Calculated properties

MgInAl (space group I4mm), neutral Mg antisite on the Al site, 27-atom cell
functional: DFT (PBEsol)
DOS near E_F (about ±0.4 eV): 0.436 states/eV per atom

Au (space group Fm-3m), substitutional In atom, 1 in 27
functional: r2SCAN meta-GGA
lattice parameter a: 4.134 Å
mean distance between the dopant and its 12 nearest neighbours: 2.926 Å
per-atom volume change ΔV/V_0: 0.803 %

V5Mo4 (space group I4/mmm), neutral N interstitial, 27-atom cell, Mo-rich
functional: r2SCAN meta-GGA
defect formation enthalpy ΔH_f: -2.34 eV

β-TaNO, As substituting for N, 1 in 16
functional: PET-OMat-S (machine-learned potential)
substitutional energy: 5.85 eV

Nb4Pd4SiGe3 (space group Pm)
functional: PET-OMat-S (machine-learned potential)
shear modulus (VRH average): 71.12 GPa
E_VRH: 188.4 GPa
highest Gamma-point phonon wavenumber of the calculated cell: 354.5 cm⁻¹
energy relative to the composition-weighted average of NbPdSi and NbPdGe in their Pnma forms: -0.044 meV per atom
ν_H: 0.324
isotropic aggregate V_P: 5.498 km s⁻¹

CaZnS2 (space group Pmmn)
functional: MACE-MPA-0 (machine-learned potential)
highest Gamma-point phonon wavenumber of the calculated cell: 285.5 cm⁻¹

In4NP3 (space group P3m1), (11-20) surface, 6.0 Å film
functional: PBEsol+D3
remark: doubtful: it includes the strain energy of another functional's geometry
surface energy: 0.79 J m⁻²

Cu3SiTe4 (space group I-42m), neutral Si vacancy, 32-atom cell, from the pure elements
functional: r2SCAN+SOC
remark: doubtful: it includes the strain energy of another functional's geometry
defect formation enthalpy ΔH_f: 1.75 eV

ordered Ga0.625Al0.375As (space group P-4m2), Sn substituting for Ga (site 2 of 2), 1 in 20
functional: HSE06 hybrid DFT
remark: doubtful: the k-mesh, or the interpolation on it, may be too coarse
theoretical largest gap near E_F: 1.600 eV

ordered Zr0.25Ti0.75V2 (space group P3m1), Fe substituting for vanadium (site 1 of 4), 1 in 24
functional: HSE06 hybrid DFT
DOS near E_F (about ±0.4 eV): 0.979 states/eV per atom

Li2CeN2 (space group P-3m1)
functional: DFT (PBEsol)
theoretical largest gap near E_F: 1.205 eV
theoretical HOMO-LUMO energy gap ΔE_HL: 1.205 eV

(100) Y4SiGeS2 surface (space group I-4m2), 14.1 Å film
functional: HSE06 hybrid DFT
theoretical bandgap energy: 0.00 eV

(11-20) TlNiGaF6 surface (space group P312), 5.2 Å film
functional: HSE06 hybrid DFT
ionisation energy: 7.70 eV

Pt2Si (space group P31m)
functional: r2SCAN meta-GGA
DOS near E_F (about ±0.4 eV): 0.172 states/eV per atom

(010) Sr2CaGa2Ge2 surface (space group Immm), 9.2 Å film
functional: r2SCAN+SOC
remark: doubtful: it includes the strain energy of another functional's geometry
surface energy: 0.94 J m⁻²

TaSn4S5Se5 (space group Cm), sheet, 1 layer
functional: HSE06+D3(BJ)
remark: doubtful: it includes the strain energy of another functional's geometry
enthalpy of formation: -0.47 eV atom⁻¹

AuBi, film with its surfaces parallel to the (001) planes, about 12 Å thick, with Pd for the outermost Au
functional: HSE06 hybrid DFT
electron work function: 4.44 eV

MgCdS2 (space group R3m), (11-20) surface, 8.1 Å film
functional: r2SCAN+D3(BJ)-ATM
surface energy: 0.65 J m⁻²

La2Ir4AlSn3 (space group P-4m2), Cd substituting for Al, 1 in 4
functional: DFT (PBEsol)
DOS near E_F (about ±0.4 eV): 0.604 states/eV per atom

Ni3Bi2Se2 (space group I213)
functional: PBEsol+DMFT
max. long-lived d moment (PM state): 0.021 μ_B
maximum short-time (τ = 0) d-shell moment: 0.976 μ_B

Hf5Zr2N7 (space group I4/mmm)
functional: DFT (PBEsol)
DOS near E_F (about ±0.4 eV): 0.301 states/eV per atom
shear modulus (VRH average): 172.4 GPa
E_VRH: 429.2 GPa
c11: 496.2 GPa
c12: 237.3 GPa
c13: 105.7 GPa

CuInS2, film with its surfaces parallel to the (010) planes, about 8 Å thick (on the ordered crystal's own axes)
functional: HISS
ionisation energy: 6.22 eV

Zr4SnPN2 (space group P-6m2), (11-20) surface, 5.0 Å film
functional: HSE12s
DOS near E_F (about ±0.2 eV): 0.445 states/eV per atom

ScHfIrRh (space group F-43m), neutral Rh-site vacancy, 32-atom cell, from the pure elements
functional: r2SCAN meta-GGA
defect formation enthalpy ΔH_f: 1.39 eV